First-principles data

Ga6AsP3Sb2 (P1) by PET-OMat-S (machine-learned potential) → bulk modulus 59 GPa
MgCdZn2O4 (Amm2), Fe_Zn, 12.5% Fe by DFT-PBE (remark: doubtful: the moment doesn't fit the electron count, so bands are partly filled on this k-mesh) → calculated largest energy gap near the Fermi level 0.518 eV, calculated energy gap between occupied and unoccupied states 0.000 eV
ZrO2 (P42/nmc), (100) surface, 5.4 Å film by revTPSS (remark: doubtful: it includes the strain energy of another functional's geometry) → specific surface energy 1.7 J/m²; vs expt.: ZrO2 (tetragonal, P42/nmc): mean surface energy = 0.9 J/m² (powder, nanostructure, surface enthalpy, nanocrystalline, area from XRD crystallite size, oxide melt solution calorimetry)
Li2Mo6P3Cl3 (Pm), nanosheet, 1 layer by PBE+D3(BJ) → enthalpy of formation -0.3 eV/atom
(10-10)-oriented MgZnSe2 surface (P6_3mc), 10.6 Å film by DFT-PBEsol → conduction band minimum below the vacuum level 4.7 eV
LaSc7 (P-6m2) by vdW-DF-C09 → near-Fermi-level density of states (DOS, window half-width ≈ 0.4 eV) 1.700 states/eV per atom
Cd2Hg2ZnTe5 (R3m) by MACE-MPA-0 (machine-learned potential) → GH 13.64 GPa, Hill Young's modulus EH 36.33 GPa, elastic constant C11 57.81 GPa, elastic constant C12 26.78 GPa, elastic constant C13 22.19 GPa, elastic constant C33 66.18 GPa
InGaZnO4 (R3m), (11-20) surface, 8.3 Å film by PBE+D3(BJ) → calculated bandgap energy 1.4 eV; vs expt.: bulk InGaZnO4 (R-3m): band gap = 3.5 eV (single crystal)
RbNiCl3 (P6_3/mmc), neutral V_Rb, 30-atom cell, from the pure elements by DFT-r2SCAN (remark: doubtful: it includes the strain energy of another functional's geometry) → defect formation enthalpy ΔHf 5.2 eV
GeCSi14 (Pm) by MACE-MPA-0 (machine-learned potential) → enthalpy of formation 0.1 eV/atom
(110)-oriented BeCo surface (Pm-3m), 7.3 Å film by DFT-PBE → specific surface energy 2.7 J/m²
(11-20)-oriented NaLi5P2 surface (P3m1), 6.5 Å film by DFT (LDA) → calculated direct band gap 0.923 eV